DFT results

When an O atom (bonded to 2 In, 1 Ga and 1 Zn at 2.04 to 2.19 Å) in non-crystalline InGaZnO4 formed by cooling at 3 kelvin per picosecond (defect-free, melt-quenched sample 5) is calculated with HSE06 on r2SCAN geometries (remark: such values missed their lab check; a learned potential made the glass; the sign means little, as η is near 1), the ¹⁷O NMR quadrupolar coupling parameter C_Q is -2.79 MHz. We ran LAK on r2SCAN geometries on an O atom (bonded to 2 Ga and 1 Zn; 3.86 Å from the defect) at interstitial H (charge +1; as a hydroxyl; nearest metals Zn at 2.3 Å, Ga at 2.4 Å, Zn at 2.6 Å, Zn at 2.8 Å and Ga at 3.1 Å) in amorphous Ga-Zn oxide (Ga:Zn = 2:1) (remark: such values missed their lab check; a learned potential made the glass) and found that its ¹⁷O NMR quadrupolar coupling parameter C_Q is 4.44 MHz. When an O atom (bonded to 1 In and 3 Ga; 2.65 Å from the defect) at an O vacancy holding one H (charge +1; as H on metal; the missing O was bonded to 3 Ga; nearest metals Ga at 1.9 Å, Ga at 2.1 Å, Ga at 2.3 Å, In at 3.0 Å and Ga at 3.4 Å) in amorphous In-Ga-O with In:Ga = 1:5 is calculated with r²SCAN (remark: such values missed their lab check; a learned potential made the glass; the sign means little, as η is near 1), the ¹⁷O NMR quadrupolar coupling parameter C_Q is 1.03 MHz and the asymmetry parameter η of the electric field gradient tensor is 0.96. When an O atom (bonded to 3 Ga and 1 Zn at 1.84 to 2.29 Å) in amorphous In-Ga-Zn-O (In:Ga:Zn = 1:4:1) (defect-free, melt-quenched sample 2) is calculated with r²SCAN (remark: such values missed their lab check; a learned potential made the glass; the sign means little, as η is near 1), the ¹⁷O NMR quadrupolar coupling parameter C_Q is 2.82 MHz and the asymmetry parameter η of the electric field gradient tensor is 0.92. We ran HSE06 on r2SCAN geometries on an O atom (bonded to 4 In at 2.07 to 2.32 Å) in amorphous In-Ga-Zn-O (In:Ga:Zn = 5:1:6) (defect-free, melt-quenched sample 3) (remark: such values missed their lab check; a learned potential made the glass; the sign means little, as η is near 1) and found that its ¹⁷O NMR quadrupolar coupling parameter C_Q is -1.81 MHz. When an O atom (bonded to 3 Ga; 2.41 Å from the defect) at interstitial H (charge -1; as H on metal; nearest metals Ga at 1.6 Å, Ga at 1.9 Å, Ga at 2.8 Å, Ga at 2.9 Å and Ga at 2.9 Å) in a-Ga2O3 is calculated with HSE06 on r2SCAN geometries (remark: such values missed their lab check; a learned potential made the glass; usually not the lowest form at this charge), the ¹⁷O NMR quadrupolar coupling parameter C_Q is 6.00 MHz. When an O atom (bonded to 3 In and 1 Zn at 1.94 to 2.29 Å) in amorphous In-Zn-O with In:Zn = 2:1 (defect-free, melt-quenched sample 1) is calculated with r2SCAN with semicore states (remark: such values missed their lab check; a learned potential made the glass), the ¹⁷O NMR quadrupolar coupling parameter C_Q is -2.31 MHz. When an O atom (bonded to 3 In and 1 Ga; 3.83 Å from the defect) at an O vacancy holding two H (charge 0; as two H on metals; the missing O was bonded to 1 In and 2 Ga; nearest metals Ga at 1.9 Å, Ga at 2.0 Å, In at 2.2 Å, In at 3.5 Å and Ga at 3.7 Å) in amorphous In-Ga oxide (In:Ga = 1:1) is calculated with HSE06 on r2SCAN geometries (remark: such values missed their lab check; a learned potential made the glass; the sign means little, as η is near 1), the ¹⁷O NMR quadrupolar coupling parameter C_Q is 2.44 MHz. When an O atom (bonded to 2 Ga and 1 Zn; 3.16 Å from the defect) at an O vacancy (charge +2; the missing O was bonded to 1 In, 1 Ga and 1 Zn; nearest metals Ga at 2.3 Å, Zn at 2.4 Å, In at 2.5 Å, Ga at 2.7 Å and Zn at 3.2 Å) in amorphous In-Ga-Zn-O (In:Ga:Zn = 1:3:6) is calculated with HSE06 on r2SCAN geometries (remark: such values missed their lab check; a learned potential made the glass), the ¹⁷O NMR quadrupolar coupling parameter C_Q is 4.78 MHz. When an O atom (bonded to 2 In and 2 Zn; to 2 In and 1 Zn without the defect; 2.41 Å from the defect) at interstitial H (charge -1; as a hydroxyl; nearest metals Zn at 2.5 Å, In at 2.5 Å, Zn at 2.6 Å, Zn at 2.6 Å and In at 2.7 Å) in amorphous In-Ga-Zn-O (In:Ga:Zn = 1:1:4) is calculated with r²SCAN (remark: such values missed their lab check; a learned potential made the glass; it may ionize in a larger cell; metals trap two of the electrons, and in HSE06 such forms are almost never as stable as charge +1; includes a lasting rearrangement of the glass; the sign means little, as η is near 1), the ¹⁷O NMR quadrupolar coupling parameter C_Q is 1.72 MHz and the asymmetry parameter η of the electric field gradient tensor is 0.99. When an O atom (bonded to 3 In; 3.49 Å from the defect) at interstitial H (charge -1; as a hydroxyl; nearest metals In at 2.5 Å, Zn at 2.5 Å, In at 2.9 Å, Zn at 3.0 Å and In at 3.2 Å) in amorphous In-Ga-Zn-O (In:Ga:Zn = 2:2:1) is calculated with r²SCAN (remark: such values missed their lab check; a learned potential made the glass; metals trap two of the electrons, and in HSE06 such forms are almost never as stable as charge +1; includes a lasting rearrangement of the glass), the ¹⁷O NMR quadrupolar coupling parameter C_Q is 5.50 MHz and the asymmetry parameter η of the electric field gradient tensor is 0.11. We ran LAK on r2SCAN geometries on an O atom (bonded to 1 Ga and 3 Zn; 3.49 Å from the defect) at interstitial H (charge -1; as a hydroxyl; nearest metals Ga at 2.5 Å, Ga at 2.6 Å, Ga at 2.6 Å, Ga at 2.6 Å and In at 2.6 Å) in amorphous In-Ga-Zn-O (In:Ga:Zn = 1:2:1) (remark: such values missed their lab check; a learned potential made the glass; metals trap two of the electrons, and in HSE06 such forms are almost never as stable as charge +1) and found that its ¹⁷O NMR quadrupolar coupling parameter C_Q is 2.03 MHz. We ran r²SCAN on an O atom (bonded to 2 In and 2 Zn; 3.23 Å from the defect) at an O vacancy holding two H (charge 0; as two H on metals; the missing O was bonded to 2 In and 2 Zn; nearest metals Zn at 2.0 Å, In at 2.1 Å, In at 2.2 Å, Zn at 2.5 Å and Zn at 3.4 Å) in amorphous In-Ga-Zn-O (In:Ga:Zn = 2:1:1) (remark: such values missed their lab check; a learned potential made the glass) and found that its ¹⁷O NMR quadrupolar coupling parameter C_Q is -3.87 MHz and its asymmetry parameter η of the electric field gradient tensor is 0.27. We ran r²SCAN on an O atom (bonded to 2 In and 2 Zn; 2.71 Å from the defect) at an O vacancy holding one H (charge -1; as H on metal; the missing O was bonded to 1 In and 3 Zn; nearest metals Zn at 1.5 Å, Zn at 2.0 Å, Zn at 2.1 Å, In at 2.1 Å and In at 3.5 Å) in amorphous In-Zn-O with In:Zn = 1:3 (remark: such values missed their lab check; a learned potential made the glass; it may ionize in a larger cell; metals trap two of the electrons, and in HSE06 such forms are almost never as stable as charge +1) and found that its ¹⁷O NMR quadrupolar coupling parameter C_Q is -1.53 MHz and its asymmetry parameter η of the electric field gradient tensor is 0.19. When an O atom (bonded to 3 In and 1 Zn; 2.80 Å from the defect) at an O vacancy (charge 0; the missing O was bonded to 2 In and 2 Zn; nearest metals Zn at 1.6 Å, In at 2.0 Å, Zn at 2.1 Å, In at 2.3 Å and Zn at 3.4 Å) in amorphous In-Zn-O with In:Zn = 1:1 is calculated with LAK on r2SCAN geometries (remark: such values missed their lab check; a learned potential made the glass; it may ionize in a larger cell), the ¹⁷O NMR quadrupolar coupling parameter C_Q is -2.62 MHz. When an O atom (bonded to 3 In and 1 Ga; 3.33 Å from the defect) at an O vacancy holding one H (charge +1; as H on metal; the missing O was bonded to 3 In and 1 Ga; nearest metals In at 2.0 Å, In at 2.2 Å, In at 2.3 Å, Ga at 2.9 Å and In at 3.7 Å) in amorphous In-Ga-O with In:Ga = 3:1 is calculated with r²SCAN (remark: such values missed their lab check; a learned potential made the glass; the sign means little, as η is near 1), the ¹⁷O NMR quadrupolar coupling parameter C_Q is 1.69 MHz and the asymmetry parameter η of the electric field gradient tensor is 0.94. We ran HSE06 on r2SCAN geometries on an O atom (neighbours Zn at 2.01 Å (which has 5 O), In at 2.12 Å (5 O), In at 2.19 Å (6 O), In at 2.24 Å (6 O); 2.55 Å from the defect) at an O vacancy holding one H (charge +1; as H on metal; the missing O was bonded to 4 In; nearest metals In at 2.0 Å, In at 2.3 Å, In at 2.6 Å, In at 2.7 Å and Ga at 3.4 Å) in amorphous In-Ga-Zn oxide (In:Ga:Zn = 10:1:1) (remark: such values missed their lab check; a learned potential made the glass) and found that its ¹⁷O NMR quadrupolar coupling parameter C_Q is -1.54 MHz and its asymmetry parameter η of the electric field gradient tensor is 0.54. We ran HSE06 on r2SCAN geometries on an O atom (bonded to 1 In, 1 Ga and 2 Zn at 1.86 to 2.43 Å) in amorphous In-Ga-Zn-O (In:Ga:Zn = 5:1:3) (defect-free, melt-quenched sample 1) (remark: such values missed their lab check; a learned potential made the glass) and found that its ¹⁷O NMR quadrupolar coupling parameter C_Q is -2.97 MHz. When an O atom (bonded to 2 Ga and 1 Zn; 2.60 Å from the defect) at an O vacancy holding two H (charge 0; as two H on metals; the missing O was bonded to 1 In, 1 Ga and 2 Zn; nearest metals Zn at 1.7 Å, Ga at 1.9 Å, Zn at 2.3 Å, In at 2.4 Å and Zn at 3.5 Å) in amorphous In-Ga-Zn oxide (In:Ga:Zn = 1:3:2) is calculated with HSE06 on r2SCAN geometries (remark: such values missed their lab check; a learned potential made the glass), the ¹⁷O NMR quadrupolar coupling parameter C_Q is 5.13 MHz. When an O atom (bonded to 3 In and 1 Ga; to 2 In and 1 Ga without the defect; 3.64 Å from the defect) at an O vacancy holding one H (charge -1; as H on metal; the missing O was bonded to 1 In, 2 Ga and 1 Zn; nearest metals Ga at 1.3 Å, In at 1.7 Å, Zn at 2.7 Å, Ga at 3.1 Å and Zn at 3.3 Å) in amorphous In-Ga-Zn-O (In:Ga:Zn = 2:1:3) is calculated with HSE06 on r2SCAN geometries (remark: such values missed their lab check; a learned potential made the glass; metals trap two of the electrons, and in HSE06 such forms are almost never as stable as charge +1), the ¹⁷O NMR quadrupolar coupling parameter C_Q is -2.68 MHz. When an O atom (neighbours In at 2.13 Å (which has 4 O), In at 2.25 Å (5 O), In at 2.27 Å (5 O), In at 2.39 Å (6 O), In at 2.63 Å (4 O); 3.08 Å from the defect) at an O vacancy holding one H (charge -1; as H on metal; the missing O was bonded to 2 In and 1 Zn; nearest metals In at 2.0 Å, Zn at 2.3 Å, In at 2.5 Å, Ga at 2.8 Å and Ga at 3.4 Å) in amorphous In-Ga-Zn-O (In:Ga:Zn = 3:2:1) is calculated with LAK on r2SCAN geometries (remark: such values missed their lab check; a learned potential made the glass; it may ionize in a larger cell; metals trap two of the electrons, and in HSE06 such forms are almost never as stable as charge +1; the sign means little, as η is near 1), the ¹⁷O NMR quadrupolar coupling parameter C_Q is -2.91 MHz and the asymmetry parameter η of the electric field gradient tensor is 0.97. When an O atom (bonded to 3 In and 1 Zn; 3.44 Å from the defect) at interstitial H (charge -1; as H on metal; nearest metals In at 1.7 Å, In at 2.1 Å, In at 3.1 Å, In at 3.5 Å and Ga at 4.0 Å) in amorphous In-Ga-Zn-O (In:Ga:Zn = 3:1:1) is calculated with r²SCAN (remark: such values missed their lab check; a learned potential made the glass; usually not the lowest form at this charge; includes a lasting rearrangement of the glass), the ¹⁷O NMR quadrupolar coupling parameter C_Q is 1.95 MHz and the asymmetry parameter η of the electric field gradient tensor is 0.43. When an O atom (bonded to 1 In, 2 Ga and 1 Zn at 1.89 to 2.26 Å) in amorphous In-Ga-Zn-O (In:Ga:Zn = 1:1:2) (defect-free, melt-quenched sample 2) is calculated with LAK on r2SCAN geometries (remark: such values missed their lab check; a learned potential made the glass), the ¹⁷O NMR quadrupolar coupling parameter C_Q is 2.93 MHz. When an O atom (bonded to 1 Ga and 3 Zn; 2.93 Å from the defect) at an O vacancy (charge 0; the missing O was bonded to 2 Ga and 2 Zn; nearest metals Ga at 1.4 Å, Ga at 1.6 Å, Zn at 2.3 Å, Zn at 2.8 Å and Zn at 2.9 Å) in amorphous Ga-Zn-O with Ga:Zn = 1:1 is calculated with HSE06 on r2SCAN geometries (remark: such values missed their lab check; a learned potential made the glass), the ¹⁷O NMR quadrupolar coupling parameter C_Q is -2.15 MHz. When an O atom (bonded to 1 Ga and 3 Zn; 3.71 Å from the defect) at an O vacancy holding two H (charge +2; as one H on metal and a hydroxyl; the missing O was bonded to 2 Ga and 1 Zn; nearest metals Ga at 1.8 Å, Ga at 1.9 Å, Zn at 2.3 Å, Zn at 2.7 Å and Zn at 3.6 Å) in amorphous Ga-Zn-O with Ga:Zn = 1:2 is calculated with r²SCAN (remark: such values missed their lab check; a learned potential made the glass), the ¹⁷O NMR quadrupolar coupling parameter C_Q is 3.65 MHz and the asymmetry parameter η of the electric field gradient tensor is 0.87. When an O atom (bonded to 1 In, 1 Ga and 1 Zn; 2.81 Å from the defect) at an O vacancy holding one H (charge -1; as H on metal; the missing O was bonded to 2 In, 1 Ga and 1 Zn; nearest metals Zn at 1.9 Å, In at 2.0 Å, In at 2.5 Å, Ga at 2.6 Å and Zn at 3.2 Å) in amorphous In-Ga-Zn oxide (In:Ga:Zn = 2:1:2) is calculated with HSE06 on r2SCAN geometries (remark: such values missed their lab check; a learned potential made the glass; metals trap two of the electrons, and in HSE06 such forms are almost never as stable as charge +1), the ¹⁷O NMR quadrupolar coupling parameter C_Q is 5.01 MHz. We ran LAK on r2SCAN geometries on an O atom (neighbours In at 2.16 Å (which has 5 O), In at 2.19 Å (5 O), In at 2.24 Å (5 O); 2.52 Å from the defect) at an O vacancy holding one H (charge -1; as H on metal; the missing O was bonded to 3 In; nearest metals In at 1.4 Å, In at 1.9 Å, In at 2.3 Å, In at 3.1 Å and In at 3.8 Å) in a-In2O3 (remark: such values missed their lab check; a learned potential made the glass; metals trap two of the electrons, and in HSE06 such forms are almost never as stable as charge +1) and found that its ¹⁷O NMR quadrupolar coupling parameter C_Q is 4.11 MHz and its asymmetry parameter η of the electric field gradient tensor is 0.57.